tetragonal TaNbPtAu intermetallic [P4mm, No. 99]; r2SCAN meta-GGA; Au quadrupolar coupling constant CQ (absolute value) 87.8 MHz; highest ν_NQR(Au) 43.9 MHz
orthorhombic nickel iridium germanide (NiIrGe₂) [Pmc2₁, No. 26]; r2SCAN meta-GGA; Ir quadrupolar coupling constant CQ (absolute value) 267 MHz; highest ν_NQR(Ir) 147 MHz
orthorhombic LaIrIn₃ intermetallic [Pnma, No. 62]; r2SCAN meta-GGA; Ir quadrupolar coupling constant CQ (absolute value) 74.3 MHz; highest ν_NQR(Ir) 37.2 MHz
tetragonal strontium palladium gold arsenide (Sr₂Pd₄AuAs₃) [P4̄m2, No. 115]; r2SCAN meta-GGA; Au quadrupolar coupling constant CQ (absolute value) 140 MHz; highest ν_NQR(Au) 70.2 MHz
monoclinic indium iridium oxide (InIrO₄) [P2/c, No. 13]; r2SCAN meta-GGA; Ir quadrupolar coupling constant CQ (absolute value) 209 MHz; highest ν_NQR(Ir) 116 MHz
monoclinic gold iridium bromide (AuIrBr₄) [C2/c, No. 15]; r²SCAN+rVV10; Ir quadrupolar coupling constant CQ (absolute value) 104 MHz; highest ν_NQR(Ir) 52.1 MHz
TiPd6Au2 [C2/m]; r2SCAN meta-GGA; Au quadrupolar coupling constant CQ (absolute value) 135 MHz; highest ν_NQR(Au) 67.3 MHz
tetragonal CaYZnIn intermetallic [P4mm, No. 99]; r2SCAN meta-GGA; In quadrupolar coupling constant CQ (absolute value) 133 MHz; highest ν_NQR(In) 22.1 MHz
V3Cr2Au [P4/mmm]; r2SCAN meta-GGA; Au quadrupolar coupling constant CQ (absolute value) 215 MHz; highest ν_NQR(Au) 107 MHz
Ba2PdAuP2 [P-6m2]; r²SCAN+rVV10; Au quadrupolar coupling constant CQ (absolute value) 663 MHz; highest ν_NQR(Au) 332 MHz
rhombohedral Ba₇Ir(BO₃)₆ [R3̄, No. 148]; r2SCAN meta-GGA; B quadrupolar coupling constant CQ (absolute value) 2.58 MHz; highest ν_NQR(B) 1.31 MHz
tetragonal Sc₂OsGa intermetallic [P4/mmm, No. 123]; r2SCAN meta-GGA; Os quadrupolar coupling constant CQ (absolute value) 380 MHz; highest ν_NQR(Os) 190 MHz